Computed values

Formula, System, Theory, Remark, Result
"amorphous Si₂N₂O terminated with 1.7 NH₂, 3.4 OH and 3.4 NH groups per nm²", "etch step (*N)(*O)2Si(NH2) + HCl(g) → (*O)2SiCl(NH2) + *NH (HCl breaking the Si-N back bond), 1.18 nm² slab cell, reaction at the Si with starting bonds of 1.63 and 1.64 Å to O and 1.71 and 1.72 Å to N, of which the 1.72 Å one is cleaved", r2SCAN+rVV10, "one patch of a glass that a learned potential made; one site of one small amorphous model; the surface is metastable, as it has a lower form", "energy of the highest occupied state of the initial slab, referenced to vacuum -5.58 eV; energy of the lowest unoccupied state of the initial slab, referenced to vacuum -1.14 eV"
"a 5-atom Co cluster on TiN(111), with a full layer of O in the places of the next N, and H on one O in three", "lowest form found, unreacted with the surface", r2SCAN+rVV10, "this method missed its lab check; a larger cell may hold a lower, longer shape; rests on an intact structure that is metastable against reacting with the surface; an idealized termination", "binding energy per atom relative to isolated adatoms (positive = bound) 0.99 eV; ΔE for detaching one adatom to infinite separation on the surface 1.51 eV; E_b/n relative to isolated gas-phase atoms (positive = bound) 2.77 eV; E_3 + E_2 − E_N (adsorbed clusters, N the total number of atoms) 2.16 eV"
volume diffusion of titanium in aluminum, -, RPBE, the same calculation in r2SCAN missed its lab check, "activation energy of diffusion, E_a, with any defect formation energy included 2.06 eV"
reaction C₂H₅* → CH₃* + CH₂* on Al/Cu-terminated θ-CuAl₂(101), -, rev-vdW-DF2, this method missed its lab check, E_a from the adsorbed reactant 1.98 eV
unsupported (0001) nanosheet of 7 cation layers taken from the wurtzite polymorph of AlN (P6_3mc), "2×2 periodicity with 3 × (OH⁻ on the positive-polarization face + H⁺ on the negative-polarization face), Y_Al doping of 1 per 33 Å² cell in the middle layers", one-shot HSE06 on r2SCAN+rVV10 orbitals and geometries, not checked against measurements; sensitive to the arrangement of H; the k-mesh can miss a band edge, ionization potential of the positively poled surface 6.02 eV; ionization energy of the negative polar surface 4.33 eV; χ (P⁺ surface) 2.50 eV; EA (negative polar face) 0.82 eV; theoretical bandgap (counting any surface states) 3.51 eV
monoclinic hafnium oxide, "Ti_Hf–Sn_Hf center, charge +1, spin 1/2, about C1 symmetry, nucleus: Hf with 7 O at 2.03 to 2.23 Å, 2.23 Å from the atom with the most spin", DD-PBE0 on HSE06 geometries, -, spin density integrated over the atom's Voronoi cell -0.010 electrons
non-crystalline Ga₂O₃, "O atom (bonded to 3 Ga; 3.89 Å from the defect) at an O vacancy (charge +2; the missing O was bonded to 3 Ga; nearest metals Ga at 1.9 Å, Ga at 2.4 Å, Ga at 2.7 Å, Ga at 3.0 Å and Ga at 3.2 Å)", r2SCAN, "not checked against measurements; a learned potential made the glass; without the cell's charged background, about 0.2 eV higher per unit of positive charge; with the core hole its sign may differ", "initial-state ΔBE(O 1s) vs. the O mean in the defect-free film -0.02 eV; initial-state contribution to the O 1s binding energy shift, referenced to the same atom with no defect present 0.11 eV"
one Nb atom on a free-standing octahedral (1T) PtSe₂ monolayer missing one Se atom from the upper face and a nearest Se atom from the lower face, -, r2SCAN+rVV10, this method missed its lab check; may not be converged; a lower state that displaces an atom of the sheet isn't counted, E_sheet + E_free atom − E_sheet+atom at the most stable site 6.97 eV; relative energy of the deepest site (zero: Nb atom in its bulk) -0.21 eV
cubic BN (F-43m) with Si at 3.12% of the B positions and a dopant density of 2.7 × 10²¹ /cm³, "regularly spaced neutral dopants, constrained to the pristine r2SCAN cell, no SO coupling", HSE06 on r2SCAN geometries, this method missed its lab check, E_F − E_V 6.274 eV; conduction-electron optical mass m_opt 0.427 mₑ; unscreened plasma energy ħω_p 2.93 eV
gas-phase oxidative addition WCp2 + PH3 → WH(PH2)Cp2, -, ωB97M-V//ωB97X-D3(BJ), -, Eckart tunnelling factor for the highest-energy transition state of the triplet pathway at 100 °C 1.5; Eckart tunnelling factor for the highest-energy transition state of the triplet pathway at 200 °C 1.3; Eckart tunnelling factor for the highest-energy transition state of the triplet pathway at 300 °C 1.2; Eckart tunnelling factor for the highest-energy transition state of the triplet pathway at 400 °C 1.1
product complex of the gas-phase ligand exchange Sn(N(CH3)2)4 + Zn(C2H5)2 → Sn(N(CH3)2)3(C2H5) + Zn(N(CH3)2)(C2H5), S = 0, PBE0-D3(BJ)//ωB97X-D3(BJ), not checked against measurements, relative enthalpy ΔH at 298 K (isolated reactants taken as zero) -105.2 kJ/mol
dissociation of adsorbed Co(CO)₄ into adsorbed Co(CO)₃ and CO on Si-terminated CoSi₂(111) with 5.4 preadsorbed Co atoms per nm², surface cell area 1.12 nm², harmonic transition-state theory on rev-vdW-DF2, "this method missed its lab check on clean surfaces' barriers; the program warned about an electronic state; no saddle, as the path falls straight to the products; may be too fast, as any rise to the separated fragments isn't counted", log10 of the reactive sticking coefficient at 300 °C 0.0
"Ga(OH)₂(H₂O)-AsH₂ + H₂O₂ reaction in water (Ga–As bond oxidation, cluster model of GaAs)", "extra explicit H2O: 3, etchant: 1 mol/L, reaction type: multistep oxidation", ωB97M-V/SMD//B3LYP-D4, this method missed its lab check; includes the metal's uptake of water; the metal may hold too few waters, "Gibbs energy of the first transition state relative to the separated reactants (Ga-O forms, Ga-O breaks and 3 H transfers, 25 °C) 42.6 kJ/mol; G_rel of the intermediate after coordination of a new non-water ligand to the metal and before bond cleavage (25 °C, reference: separated reactants) 3.9 kJ/mol"
C on O's site near the interface of amorphous HfO2 on amorphous InGaZnO4, 1.0 Å into the amorphous InGaZnO4 from interface 2, TASK, one site in one model; a metastable level in HSE06; the glass itself may hold the carrier; the same calculation in HSE06 missed its lab check, "ε(0/-1) − E_VBM, a-InGaZnO₄ 2.43 eV"
"amorphous mixed oxide of indium, gallium and zinc in the atomic proportions 1:2:1", O atom (of those within 4 Å) whose 1s level changes most at an O vacancy holding one H (charge -1; with two electrons trapped on metals), r2SCAN, such values missed their lab check; a learned potential made the glass; some sites may ionize in a larger cell; some sites aren't minima in HSE06; some sites include a lasting rearrangement of the glass; most sites are probably less stable than at charge +1, "size of the quadrupole coupling C_Q of ¹⁷O, mean over the 4 sites where it's bonded to 1 In, 1 Ga and 1 Zn 3.85 MHz"
H-saturated Si(001)-(2×1) surface, "neutral Sb atom on Si's site, 2.36 nm² supercell", r2SCAN+rVV10, -, "Hirshfeld charge of the Sb atom (in the second atomic layer) 0.12 e; Hirshfeld charge of the Sb atom (in the top atomic layer, without that site's H) 0.06 e"